Computed values

Within PBEsol ΔSCF on r2SCAN+rVV10 geometries, a-SiO$_2$ with F coverage of 4.1 nm⁻² (remark: its lab check passed, but had no case like this; one small patch, and a learned potential made the glass; the surface is metastable, as it has a lower form) is found to have a bulk-like Si 2p3/2 binding energy at about 5 Å depth (vacuum-level reference, calibrated using one measured line) of 109.25 eV and a bulk-like O 1s binding energy at about 5 Å depth (vacuum-level reference, calibrated using one measured line) of 538.77 eV. Within PBEsol ΔSCF on r2SCAN+rVV10 geometries, a surface Si atom (bonded to 3 Si, and to N of the adsorbate; 0.5 Å below the adsorbate-free surface's top heavy atom) beside intact adsorbed N2H4 on adsorbate-free Si(100) with buckled Si-Si dimers in a p(2×2) arrangement (surface coverage 0.85 nm⁻²) (remark: at best metastable, as a reacted form is lower) is found to have a Si 2p3/2 core-electron binding energy (CEBE) from the adsorbate-free substrate's vacuum level on a scale anchored to one measured line of 104.98 eV and a Si 2p3/2 binding energy shift relative to the substrate peak of 0.64 eV.